Computed values

Formula; Space group; Case; Theory; Remark; Result
the reaction SiCl2I* → SiCl2* + I* on Si-terminated Mo5Si3(110); -; -; rev-vdW-DF2; "this method missed its lab check; the saddle is mainly another motion than the bond's breaking"; intrinsic activation energy of the surface step, from the adsorbed reactant 0.16 eV
vapor-phase oxidative addition (OA) step RhCl3 + N2H4 → Rh(NH2)2Cl3; -; -; ωB97X-D3(BJ); "a ground state's spin is unsure; spin-contaminated"; "entropy change at 298 K and 1 bar from the separated reactants to the singlet activated complex of step 2 of 2 -176.7 J/(mol K); ZPE correction to the TS enthalpy relative to the isolated reactants (singlet surface, step 2 of 2) -6.4 kJ/mol"
Dy2O3; Ia-3; interstitial Ar; DFT (r2SCAN); -; "Bader charge of the Ar atom in charge state 0 -0.04 e; Bader charge of the Ar atom in charge state -1 -0.05 e"
reaction MoO2Br2(g) + 3 SiHCl3(g) + 5 H2(g) → MoSi2(s) + SiBr2(g) + 9 HCl(g) + 2 H2O(g); -; -; ωB97M-V with measured sublimation enthalpies and rev-vdW-DF2's formation energy of the solid; this method missed its lab check; ΔH_298K for the reaction 4.39 eV
N2O* → NO* + N* on Ru(0001) at a precoverage of 1.3 COD per nm²; -; 1.59 nm² cell, cod: 1,5-cyclooctadiene; harmonic transition-state theory on rev-vdW-DF2; this method missed its lab check on clean surfaces' barriers; "log10 of the forward rate constant in s⁻¹ at 200 °C 11.8; log10 of the forward rate constant in s⁻¹ at 300 °C 12.0; log10 of the forward rate constant in s⁻¹ at 400 °C 12.1; log10 kb (s⁻¹ per site, unit coverages) at 300 °C -6.8; common logarithm of the reaction probability per surface collision from the gas phase at 300 °C, layer blocking not included 0.0"
gas-phase reaction Ru(C2H5)Cp(CO)2 + BCl3 → RuCpCl(CO)2 + BCl2CH2CH3; -; -; ωB97X-D3(BJ); -; "change in entropy from reactants to products at 298 K and 1 bar 19.3 J/(mol K); ZPE correction to ΔH_rxn -0.4 kJ/mol"
SiH2Cl2* dissociation to SiHCl2* + H* on the (111) face of Si-terminated CoSi2 carrying 0.7 diisopropyl-diazabutadiene per nm²; -; 1.49 nm² cell, iPr-dad: 1,4-diisopropyl-1,4-diazabutadiene; rev-vdW-DF2; "this method missed its lab check on clean surfaces' barriers; the saddle is mainly another motion than the bond's breaking; the clean surface's cell may differ in width; the clean surface's value is doubtful"; ΔEa,app (covered − clean), with gas-phase reference states -0.07 eV
ordered In0.25Al0.75P; P-43m; Pb substituting for Al (Pb_Al), alloy with ordered site occupancies; hybrid DFT (HSE06); this method missed its lab check on levels; PL band width W(300 K) for hole capture by the 0 state 0.30 eV